According to optB86b-vdW on r2SCAN geometries, Ta replacing Ru (Ta_Ru) in RuAl intermetallic (No. 221) (remark: not checked against measurements) has a solution energy (against bulk Ta and bulk Ru) of 0.63 eV.

At the HSE06 (partly with r2SCAN force constants) + T-matrix and Boltzmann transport level, interstitial H in AlSb (F-43m) (charge -1, no free-carrier scattering, 1e20 defects/cm³) (remark: the same calculation in r2SCAN missed its lab check on dopants that give free carriers; the defect's scattering is probably a little low; rough, as an atom is too loosely held to be harmonic) shows a mean phonon-defect scattering rate from the force-constant change alone (0.5 THz) of 0.039 ns⁻¹, a mean phonon-defect scattering rate from the force-constant change alone (1 THz) of 0.89 ns⁻¹, a mean phonon-defect scattering rate from the force-constant change alone (1.5 THz) of 22 ns⁻¹, a mean phonon-defect scattering rate from the force-constant change alone (2 THz) of 46 ns⁻¹ and a mean phonon-defect scattering rate from the force-constant change alone (3 THz) of 55 ns⁻¹.

At the DD-RSH-CAM level, Au replacing Zn (Au_Zn) in B4 ZnO shows a distance from the Au atom to its nearest neighbour, O (charge +3) of 1.95 Å, a displacement of the Au atom from the lattice site (charge +3) of 1.16 Å, a distance from the Au atom to its nearest neighbour, O (charge +1) of 1.98 Å, a displacement of the Au atom from the lattice site (charge +1) of 0.48 Å, a distance from the Au atom to its nearest neighbour, O (charge 0) of 2.03 Å and a displacement of the Au atom from the lattice site (charge 0) of 0.52 Å.

According to CCSD(T)//ωB97X-D3(BJ), the bimolecular oxidative-addition reaction between RhCl(CO)₂(g) and Si₂H₆(g) producing Rh(SiH₃)₂Cl(CO)₂(g) (remark: the same calculation in ωB97M-V missed its lab check on transition metals' reaction enthalpies) has a reaction enthalpy at 298 K of -127.1 kJ/mol.

According to RPA+rSE@PBEsol//r2SCAN+rVV10, AlMe3 adsorbed on amorphous HfO2 with 6.7 F per nm² (molecular adsorption, coverage 0.84 nm⁻²) (remark: not checked against measurements; one small patch, and a learned potential made the glass; counts from the monomer, though the vapour can be largely dimers; the surface is metastable, as it has a lower form) has an adsorption energy (negative if bound) of -1.67 eV.

According to HSE06 on r2SCAN geometries, a Zn atom (with a share of the trapped electrons; neighbours O at 1.90, 2.03 and 2.14 Å; nearest metal In at 2.45 Å; 2.64 Å from the defect) at interstitial H (charge -1; as a hydroxyl; nearest metals Ga at 2.5 Å, Zn at 2.6 Å, Zn at 2.6 Å, In at 2.6 Å and Zn at 2.7 Å) in non-crystalline In–Ga–Zn oxide with [In]:[Ga]:[Zn] = 1:1:4 (remark: such values missed their lab check; a learned potential made the glass; it may ionize in a larger cell; metals trap two of the electrons, and in HSE06 such forms are almost never as stable as charge +1) has a quadrupole coupling C_Q of ⁶⁷Zn of -31.9 MHz and a field-gradient asymmetry η of 0.64.

At the r2SCAN+rVV10 level, the reaction MoO2Cl2 → MoO2Cl* + Cl* on bare Ir(111) (1.02 nm² cell) (remark: not checked against measurements) shows a reaction energy (from the separated reactants to the adsorbed products) of -2.62 eV.

At the r²SCAN level, the complex formed by N replacing O and a H interstitial (N_O–Hᵢ) in alpha-Al₂O₃ (No. 167) (charge +1, C1 symmetry, local vibrational mode: the 2nd highest of 2, a bend or wag of H across its bond to N) shows a share of the mode's kinetic energy (on the defect's H) of 0.94 and an angle of the motion from the c axis (for the defect's H) of 48 degrees.